DFT results

Ti3Se2 (I4/mmm) by LAK -> DOS within ~0.2 eV of E$_{F}$ 0.402 states/eV per atom
AgAsNa2Te4 (I-4, tetragonal) by BEEF-vdW -> hole effective mass m$_{h}$* harmonically averaged over directions 0.648 m₀
Lu$_{4}$O (Pm-3m) by PBEsol -> average volume per atom 21 Å3/atom
La$_{3}$YIn$_{4}$S$_{12}$ (Pm) by PBEsol -> static k value 25
ordered Zn$_{0.4}$Hg$_{0.6}$S$_{0.2}$Te$_{0.8}$ (Cm) by SG4 -> average volume per atom 30 Å3/atom
SrPbCdO$_{2}$Br$_{2}$ (Cm), cell parameters taken from BaPbCdO$_{2}$Br$_{2}$ by r2SCAN (remark: without LO-TO splitting) -> ω$_{max}$(Γ) 494 1/cm
ordered Mg$_{0.75}$Zn$_{0.25}$Se (R-3m), under 10 GPa by r2SCAN -> direction-averaged lattice contribution to the thermal conductivity at 300 K 4.979 W/m-K, lattice thermal conductivity perpendicular to the c axis at 300 K 4.870 W/m-K, c-axis component of the lattice thermal conductivity tensor at 300 K 5.197 W/m-K, isotopically pure lattice thermal conductivity κ$_{pure}$ at 300 K, averaged over x, y and z 5.108 W/m-K
Sr$_{2}$AgAu$_{4}$Sb$_{3}$ (P-4m2) by r2SCAN -> ΔE$_{f}$ -0.6 eV/atom
Mg2VN3 (C2/c) by mBJ -> calculated min. direct gap 1.328 eV
Mg3Mn3Se4Te2 (P3m1), +3% biaxial strain in the (0001) plane by v2-sregTM (remark: not the ground state) -> calculated bandgap 0.6 eV
ordered Ta$_{3}$Mo$_{0.5}$W$_{1.5}$ (Amm2) by r2SCAN -> min. optical phonon freq. at Γ (imag. as negative) 73.37 1/cm
As1 Br3 Sr3 (Pm-3m), keeping the Sr3SbBr3 lattice by r2SCAN -> min. optical phonon freq. at Γ (imag. as negative) 40.70 1/cm
La$_{3}$Ga (I4/mmm) by PBEsol -> average volume per atom 28 Å3/atom
ordered Sn$_{0.5}$Ge$_{2.5}$C (Cmm2), under 6 GPa by GFN1-xTB (tight binding) (remark: doubtful: it relaxed to a cell whose proportions differ from the given one's by over 8%) -> DOS within ~0.2 eV of E$_{F}$ 0.205 states/eV per atom
Ba$_{2}$Au$_{3}$Si (Pmm2) by r2SCAN -> ΔE$_{f}$ -0.7 eV/atom
ordered Mg$_{1.5}$Hg$_{0.5}$MnS$_{3}$ (P3m1) by LDA+U (remark: not the ground state) -> largest local spin magnetic moment μ$_{spin}$ 4.547 Bohr magnetons